Computed values

| Formula | Symmetry | System | Functional | Remark | Isotropic component of the aluminum-27 hyperfine interaction [MHz] | ²⁷Al anisotropic hyperfine constant b (A∥ = a + 2b) [MHz] |
|---|---|---|---|---|---|---|
| wurtzite aluminum nitride | P63mc | aluminum-site nickel, charge -2, spin 1/2, about Cs symmetry, nucleus: Al with 4 N at 1.88 to 1.89 Å, 5.06 Å from the atom with the most spin | r2SCAN on HSE06 geometries | the isotropic part lacks core polarization | 4.45 | 0.49 |
| alpha-aluminium oxide | R-3c | interstitial platinum, charge +1, spin 1/2, about C1 symmetry, nucleus: Al with 4 O at 1.75 to 1.95 Å and 1 Pt at 2.19 Å, 2.19 Å from the atom with the most spin | r2SCAN on HSE06 geometries | the isotropic part lacks core polarization | -34.7 | -0.78 |